Simulation summary

1. ErYO2(CN2) (P3m1): r2SCAN meta-GGA energy spacing of the two uppermost valence bands 0.00 eV
2. tetragonal Cl1 In1 O3 Ra2 (P4/nmm): r2SCAN meta-GGA m_h (∥ ab) 0.72 m_0
3. Rb3Ce(AsO4)2 (P-3m1): r2SCAN+U net magnetization 0.046 T
4. monoclinic Sc5 Zr2 (C2/c): r2SCAN meta-GGA magnetization M 0.00 μ_B/atom
5. Ba2P3 (P21/c): r2SCAN+rVV10 shifted to the HSE06 gap calculated blueshift of the absorption onset from the bandgap 0.21 eV, direct optical absorption onset E_onset at 10 μm⁻¹ 2.06 eV, coefficient of direct absorption for 589 nm light 12 per μm, ideal solar cell efficiency η (thickness L = 0.5 μm, direct absorption) 25.6 %
6. orthorhombic Ru2 Ta3 W1 (Imma): r2SCAN meta-GGA 5d-projected electron count per Ta site in the occupied bands 3.8, barycentre of the filled part of the Ta 5d band referenced to the Fermi energy -3.46 eV, 5d-projected electron count per W site in the occupied bands 5.1, barycentre of the filled part of the W 5d band referenced to the Fermi energy -2.89 eV, 4d-projected electron count per Ru site in the occupied bands 7.3, barycentre of the filled part of the Ru 4d band referenced to the Fermi energy -3.65 eV
7. trigonal Br6 La1 Rb1 Zn1 (P3̄1c): r2SCAN+rVV10 m_h (∥ ab) 6.7 m_0, hole effective mass along [001] 22 m_0
8. orthorhombic Al2 In1 Sc2 (Cmmm): r2SCAN meta-GGA mean atomic volume 19.9 Å3/atom
9. monoclinic C3 O2 Zr6 (C2/m): r2SCAN meta-GGA ħω_p 3.43 eV, root-mean-square Fermi velocity 4.83 ×10⁵ m/s, λ × ρ_0 21.3 ×10⁻¹⁶ Ω m², lowest plasma frequency ω_p 2.82 eV, maximum Drude plasma frequency 3.87 eV, ρλ product along the best axis 17.2 ×10⁻¹⁶ Ω m²
10. rhombohedral F6 K2 Rb1 U1 (R3): r2SCAN+U enthalpy of formation -3.33 eV/atom
11. hexagonal iron germanium telluride (P6₃/mmc): r2SCAN+rVV10 ε_2^inter(3 eV) 9.0, ε_2^inter(5 eV) 7.4
12. tetragonal Al1 Fe14 W1 (P4/mmm): r2SCAN meta-GGA enthalpy of formation -0.01 eV/atom
13. tetragonal Ba1 Ir2 Zn2 (I4/mmm): r2SCAN meta-GGA unscreened intraband plasma energy 2.32 eV, minimum Drude plasma frequency over polarization directions 1.87 eV, lowest plasmon energy 11.93 eV, total solar absorptance of an opaque surface 45 %, daylight transmittance of a 10 nm film 19 %, spectral width of the hyperbolic regime 0.00 eV
14. triclinic Fe1 Mo5 W6 (P1̄): r2SCAN meta-GGA D(E_F) 0.41 per eV per atom
15. tetragonal Ca1 Co1 P1 (P4/nmm): r2SCAN+rVV10 C11 154 GPa, C12 10.2 GPa, C13 23.3 GPa, C33 30.7 GPa, C44 30.7 GPa, C66 60.7 GPa
16. tetragonal As3 Ca2 Pd4 Sb1 (P4̄m2): r2SCAN meta-GGA Bader volume averaged over Ca sites 14.3 Å³, Bader volume averaged over Pd sites 20.7 Å³, Bader volume averaged over Sb sites 23.6 Å³, Bader volume averaged over As sites 21.4 Å³
17. Pr5Ru3Al2 (I213): r2SCAN meta-GGA real relative permittivity (n² − k²) at 633 nm 7.1, dielectric loss factor ε″ at 633 nm wavelength 27
18. hexagonal Al2 La1 Pd4 Zr1 (P6̄m2): r2SCAN meta-GGA R(450 nm) 44 %, R(550 nm) 41 %, R(633 nm) 40 %, R(650 nm) 40 %
19. tetragonal Al3 Ga1 Y2 Zn4 (P4̄m2): r2SCAN meta-GGA shear elastic modulus 50.5 GPa, modulus of elasticity in tension 126 GPa, Poisson's ratio 0.25, volumetric mass density 5.39 g/cm3, hydrostatic bulk modulus 84.7 GPa, universal anisotropy index (5G_V/G_R + K_V/K_R − 6) 0.17
20. orthorhombic As2 La3 Te1 (Immm): r2SCAN+rVV10 interband ε_2 averaged over 800–2500 nm 0.27
21. monoclinic Mn2 Nb1 Se6 (C2/m): r2SCAN+rVV10 C44 33.7 GPa, C55 22.8 GPa, C66 13.5 GPa, C15 9.9 GPa, C25 -2.8 GPa, C35 20.9 GPa
22. SrLaON (R3m): r2SCAN meta-GGA compression modulus 104 GPa
23. rhombohedral Al5 Y2 Zn12 (R3̄m): r2SCAN meta-GGA 4d-projected electron count per Y site in the occupied bands 2.8, barycentre of the filled part of the Y 4d band referenced to the Fermi energy -2.57 eV, 3d-projected electron count per Zn site in the occupied bands 9.9, barycentre of the filled part of the Zn 3d band referenced to the Fermi energy -8.20 eV, 3p-projected electron count per Al site in the occupied bands 3.0, barycentre of the filled part of the Al 3p band referenced to the Fermi energy -4.62 eV
24. orthorhombic K2 Pd1 Se1 Te1 (Imm2): r2SCAN+rVV10 effective mass of electrons along the crystallographic a axis 0.30 m_0, effective electron mass in the c direction 0.37 m_0, electron effective mass along the b axis 15 m_0